* Cl-passivated Si(111) (one Cl per top-layer Si) after substitution of F for Cl at 0.9 nm⁻², recoil ejection of F from the surface, kick along the outward normal to the F atom, which has 1 F-Si bond to the surface and lies 0.46 Å below the highest atom, 1.15 nm² cell at 0 K: r2SCAN (remark: this method missed its lab check on differences between elements' cohesive energies) frozen-atom removal energy (to take neutral F far away with every atom frozen) 5.73 eV
* clean amorphous HfO<sub>2</sub> after replacing O with 2 Br at 2.5 nm⁻², recoil ejection of Hf from the surface, kick along the outward normal to the Hf atom, which has 3 Hf-O and 4 Hf-Br bonds to the surface and lies 1.62 Å below the highest atom, 1.19 nm² cell at 0 K: RPBE on r2SCAN geometries (remark: not checked against measurements; a learned potential made the glass) frozen-atom removal energy (to take neutral Hf far away with every atom frozen) 19.17 eV